| Compound | Symmetry | System | Functional | Remark | Result |
|---|---|---|---|---|---|
| orthorhombic Mo3 Te8 W1 | Imm2 | -1.6% uniaxial strain along [100] | r²SCAN+rVV10 | - | cell parameter a 3.490 Å; unit-cell parameter b 28.51 Å; lattice parameter c 6.164 Å; density ρ 8.083 g/cm3; average nearest-neighbor distance 2.717 Å; shortest W–neighbor distance in the first coordination shell 2.719 Å |
| AlGaO3 | C2/c | +0.8% biaxial strain in the (001) plane | DFT-r2SCAN | - | average volume per atom 10 Å³ per atom |
| NaSrHfNbO6 | F-43m | - | DFT-PBEsol | - | E_form -3.0 eV atom⁻¹ |
| HfRhPtZn | I-4m2 | - | OFR2 | - | near-Fermi-level density of states (DOS, window half-width ≈ 0.2 eV) 0.281 states/eV per atom; average electron speed at the Fermi level 7.444 10⁵ m/s |
| NbMo3Se6Te2 | P3m1 | - | DFT (LDA) | doubtful: it includes the strain energy of another functional's geometry | E_form -0.6 eV atom⁻¹ |
| LuScTa2N4O2 | Fmm2 | - | LC-ωPBE | - | energy at which optical absorption first reaches 10 per micrometre 7.020 eV; spectral reflectance at 589 nm 15.61 %; n(589 nm) 2.307; k (589 nm) 0.000; n(193 nm) 2.813; k (193 nm) 0.000 |
| orthorhombic Ag2 Al1 | Pmmn | -1% biaxial strain in the (001) plane | EAM (force field) | - | average volume per atom 17 Å³ per atom |
| CrNi5Cu2 | I4/mmm | - | DFT-r2SCAN | - | near-Fermi-level density of states (DOS, window half-width ≈ 0.2 eV) 0.816 states/eV per atom; spin polarization P close to the Fermi level -14.07 %; Hill shear modulus 91.47 GPa; aggregate Young's modulus Y (VRH) 237.2 GPa; elastic stiffness c11 265.9 GPa; elastic stiffness c12 160.2 GPa |